Calculated properties

CuAgSn in R-3m
functional: GGA-PBEsol
remark: without LO-TO splitting
maximum zone-center phonon frequency (no LO-TO splitting): 202 1/cm

RhPdZnAl in P4mm
functional: PET-OMat-S (machine-learned potential)
remark: without LO-TO splitting
maximum zone-center phonon frequency (no LO-TO splitting): 313 1/cm